| Crystal | Symmetry | System | Functional | Remark | Result |
|---|---|---|---|---|---|
| NaCuBr2 | P4/mmm | - | LDA | - | C33 88.52 GPa; C44 12.12 GPa |
| MnSe | R-3m, rhombohedral | under biaxial strain of -2% in the (0001) plane | PBEsol+U | - | net magnetization 0.00 μB per atom |
| SnNb2Se6 | - | two-dimensional structure | PBE | doubtful | N(E) within ~0.2 eV of EF 0.317 states/eV per atom |
| TiSn2S5Se | P3m1, trigonal | - | rev-vdW-DF2 | - | average volume per atom 22.2 Å3/atom |
| LiBSe2 | P3m1, trigonal | under biaxial strain of +3% in the (0001) plane | LDA | without LO-TO splitting | top zone-centre optical mode 766 1/cm |
| Au2PdAg | F-43m, cubic | - | optB88-vdW | - | N(E) within ~0.2 eV of EF 0.288 states/eV per atom; ⟨vF⟩ 9.369 10⁵ m/s |
| SnGeSi14 | P-4m2 | - | GFN1-xTB (tight binding) | doubtful: the gap is so narrow that the bands may be crossed or inverted | theoretical VBM–CBM gap 0.06 eV |
| InGa2Al3As6 | Cm, monoclinic | - | GFN1-xTB (tight binding) | - | average volume per atom 22.9 Å3/atom |